Simulation summary

IrBiSr₂O₆ in R-3 by PBEsol+U → high-frequency dielectric constant ε_∞ 19.5, ionic permittivity 33.0, refr. index 4.42, double refraction 0.455, reflectance in the transparent region below the gap 0.398, electronic contribution to the polarizability 29.0 Å³ per formula unit
sarcopside Fe3(PO4)2 in P21/c by r²SCAN+U and HSE06 → high-frequency dielectric constant ε_∞ 3.01, ionic permittivity 4.22, refr. index 1.73, double refraction 0.068, reflectance in the transparent region below the gap 0.072, electronic contribution to the polarizability 14.5 Å³ per formula unit [experimental value: refractive index = 1.73 (sarcopside, at 589 nm, greatest principal value, natural mineral)]
SnBi₂O₅ in Pnma by r2SCAN meta-GGA (remark: has imaginary modes) → high-frequency dielectric constant ε_∞ 5.38, refr. index 2.32, double refraction 0.249, reflectance in the transparent region below the gap 0.158, electronic contribution to the polarizability 17.3 Å³ per formula unit, maximum polar LO phonon wavenumber 762 cm⁻¹
YCa₂SbO₆ in Pc by HSE06 hybrid DFT → high-frequency dielectric constant ε_∞ 3.52, refr. index 1.88, double refraction 0.032, reflectance in the transparent region below the gap 0.093, electronic contribution to the polarizability 14.2 Å³ per formula unit
Er₂O₂S in P-3m1 by r2SCAN meta-GGA → high-frequency dielectric constant ε_∞ 4.74, ionic permittivity 8.12, refr. index 2.18, double refraction 0.012, reflectance in the transparent region below the gap 0.137, electronic contribution to the polarizability 10.5 Å³ per formula unit
BaNaSbS₃ in P2₁/c by HSE06 hybrid DFT → high-frequency dielectric constant ε_∞ 5.01, refr. index 2.24, double refraction 0.144, reflectance in the transparent region below the gap 0.146, electronic contribution to the polarizability 22.1 Å³ per formula unit
AgNH₃Br in P2₁/m by r²SCAN and r²SCAN+rVV10 → high-frequency dielectric constant ε_∞ 3.60, ionic permittivity 2.99, refr. index 1.90, double refraction 0.073, reflectance in the transparent region below the gap 0.096, electronic contribution to the polarizability 8.88 Å³ per formula unit
BaP₂F₁₂ in P1 by r²SCAN and r²SCAN+rVV10 → high-frequency dielectric constant ε_∞ 1.95, ionic permittivity 2.63, refr. index 1.40, double refraction 0.015, reflectance in the transparent region below the gap 0.027, electronic contribution to the polarizability 11.4 Å³ per formula unit
Mn₂SrSb₂ in P-3m1 by HSE06 hybrid DFT → high-frequency dielectric constant ε_∞ 9.36, refr. index 3.06, double refraction 0.003, reflectance in the transparent region below the gap 0.257, electronic contribution to the polarizability 24.4 Å³ per formula unit
Ca₇GeN₆ in Pbcn by HSE06 hybrid DFT → high-frequency dielectric constant ε_∞ 5.21, refr. index 2.28, double refraction 0.024, reflectance in the transparent region below the gap 0.153, electronic contribution to the polarizability 30.4 Å³ per formula unit
SrAg2GeSe2S2 in C2 by r2SCAN meta-GGA → high-frequency dielectric constant ε_∞ 6.63, ionic permittivity 7.43, refr. index 2.57, double refraction 0.276, reflectance in the transparent region below the gap 0.194, electronic contribution to the polarizability 30.1 Å³ per formula unit
SnNaKF₆ in Pna2₁ by HSE06 hybrid DFT → high-frequency dielectric constant ε_∞ 1.86, refr. index 1.36, double refraction 0.007, reflectance in the transparent region below the gap 0.024, electronic contribution to the polarizability 7.61 Å³ per formula unit